DFT results

Mo$_2$WGaLiO$_8$ in Cmc2$_1$, No. 36 by r2SCAN with the gap of HSE06, with independent particles → film's extinction coefficient k at 633 nm 0.00, film's refractive index n at 633 nm 2.73
(11-20) Cs$_3$Hf$_3$Ge$_3$TaO$_{16}$ surface in R3m, No. 160 by r2SCAN meta-GGA → surface energy 1.17 J/m2
Sc$_3$AsSe in R3m, No. 160 by r2SCAN meta-GGA (remark: the magnetic order is undecided) → largest atomic moment 0.35 μB, magnetisation 0.14 T, size of the spin polarisation at Fermi level 15 %, lead of parallel spins over the best other order 1 meV per magnetic atom
Pd$_5$Ru$_7$As$_{36}$ in P-3, No. 147 by r2SCAN, quasi-harmonic to first order → mean linear thermal expansion at 300 K by r2SCAN 7.7 10⁻⁶/K, mean linear thermal expansion from 300 to 1000 K by r2SCAN 8.2 10⁻⁶/K, mean Grüneisen parameter at 300 K by r2SCAN 1.38, thermal pressure coefficient at 300 K by r2SCAN 2.73 MPa/K
(010) In$_{11}$YN$_{12}$ surface in Cmc2$_1$, No. 36 by r2SCAN+rVV10 → ionization energy 4.91 eV
LaFe3IrSb12 in R-3 by r2SCAN meta-GGA → bulk modulus 99 GPa
(11-1) BeSi$_7$B$_{55}$As$_7$ surface in P1, No. 1 by r2SCAN+rVV10 (remark: may be polar) → surface energy 2.82 J/m2
In3AlP4 in P-43m by B3LYP → net moment 0.00 μB/atom